DFT results

1. Sr2N (space group R-3m), on the lattice of Ca2N: DFT (r2SCAN) mean nearest-neighbor separation 2.490 Å, mean Sr-site bond distance (CN = 3) 2.490 Å
2. WSiC2 (space group No. 156), using the WAlC2 cell parameters: DFT (r2SCAN) mean nearest-neighbor separation 1.964 Å, mean Si-site bond distance (CN = 4) 1.966 Å
3. tetragonal SiS2 (space group No. 122), (001) plane strained biaxially by -4.5%, remaining dimensions unchanged: DFT (PBEsol) mean nearest-neighbor separation 2.127 Å, smallest first-neighbour distance of silicon 2.127 Å, largest Si–ligand distance in the first coordination shell 2.127 Å
4. B3N2P (space group No. 119), using the B3N2As cell parameters: DFT (PBEsol) mean nearest-neighbor separation 1.708 Å, mean P-site bond distance (CN = 4) 1.902 Å
5. antifluorite Na2Se, (110) plane strained biaxially by +2%, remaining dimensions unchanged: DFT (PBEsol) mean nearest-neighbor separation 2.961 Å, smallest first-neighbour distance of selenium 2.961 Å, largest Se–ligand distance in the first coordination shell 2.990 Å
6. BaHI (space group P4/nmm), on the lattice of BaFI: DFT (PBEsol) mean nearest-neighbor separation 2.951 Å, mean H-site bond distance (CN = 4) 2.672 Å
7. rock-salt NaBr, +2% [001] uniaxial strain, lateral dimensions fixed: DFT (r2SCAN) mean nearest-neighbor separation 2.966 Å, smallest first-neighbour distance of sodium 2.966 Å, largest Na–ligand distance in the first coordination shell 3.025 Å
8. Sc2C (space group No. 164), using the Ta2C cell parameters: DFT (PBEsol) mean nearest-neighbor separation 2.147 Å, mean Sc-site bond distance (CN = 3) 2.147 Å